DFT results

| Crystal | Space group | Theory | Net magnetic moment [μB per atom] |
|---|---|---|---|
| Zr6In2C (zirconium indium carbide) | P4/mmm, No. 123 | r2SCAN | 0.00 |
| Ti-Mo-Co compound Ti4MoCo5 | P4/mmm, No. 123 | r2SCAN | 0.62 |
| KAm(SO4)2 | P-1 | r2SCAN | 0.50 |
| Y-Sc-Zn compound YScZn | P4/nmm, No. 129 | r2SCAN | 0.00 |
| C18H32CuN2O16 | P-1 | r2SCAN+rVV10 | 0.01 |
| Li6Fe5O12 | C2 | r2SCAN+U | 0.52 |
| La3CoRu | P21/m | r2SCAN | 0.00 |
| SrFe3Cr9O19 (strontium iron chromium oxide) | P63/mmc, No. 194 | r2SCAN+U | 0.38 |
| NaFePO4 | Pnma, No. 62 | r2SCAN+U | 0.00 |
| Co-Ir-Al compound Co3IrAl4 | P4/mmm, No. 123 | r2SCAN | 0.04 |
| Cs3Li2PuBr9 (cesium lithium plutonium bromide) | P-3m1, No. 164 | r2SCAN+U | 0.00 |
| V4InSnC2 (vanadium indium tin carbide) | P-6m2, No. 187 | r2SCAN | 0.00 |
| BaRu2O8 | C2/m | r2SCAN | 0.18 |
| ZrTiTe3 (zirconium titanium telluride) | P21/m, No. 11 | r2SCAN+rVV10 | 0.00 |
| V2Fe3Pt4 | C2/m | r2SCAN | 0.67 |
| MgCoMnF6 (magnesium cobalt manganese fluoride) | P-31c, No. 163 | r2SCAN+U | 0.22 |
| Ba-Sr-Ca-Rh compound Ba2SrCaRh | P4/mmm, No. 123 | r2SCAN | 0.14 |
| Mg14NiAlO16 (magnesium nickel aluminum oxide) | Pmmm, No. 47 | r2SCAN+U | 0.00 |
| Ca-Mn-Pd compound CaMnPd6 | P4/mmm, No. 123 | r2SCAN | 0.00 |
| Mn-Pd-Al compound MnPd8Al2 | Immm, No. 71 | r2SCAN | 0.42 |
| Ba2CaPaO6 | P21/c | r2SCAN | 0.10 |
| Rb2GdF6 | P-62m | r2SCAN | 0.89 |
| Tl2MoI2Cl4 | C2/m | r2SCAN+U+rVV10 | 0.00 |
| V-Fe-Al compound V5Fe6Al | Immm, No. 71 | r2SCAN | 0.41 |
| CdSnVF6 | P-31c | r2SCAN+U | 0.33 |
| Ce2PuTaN5 (cerium plutonium tantalum nitride) | Cmc21, No. 36 | r2SCAN | 0.67 |
| CsCuAm2S4 (cesium copper americium sulfide) | Cmcm, No. 63 | r2SCAN+rVV10 | 1.50 |
| Ni-Ru-Ir compound Ni3RuIr3 | P63/m, No. 176 | r2SCAN | 0.31 |
| KFe(CO3)(PO4) | P21, No. 4 | r2SCAN+U | 0.00 |
| BaFe2Se3 (barium iron selenide) | Pm, No. 6 | r2SCAN+rVV10 | 0.00 |
| Rb2MnNp2Te6 | C2/m | r2SCAN+rVV10 | 1.00 |
| Ca-Mn-Ga compound Ca2MnGa3 | P63/mmc, No. 194 | r2SCAN | 0.00 |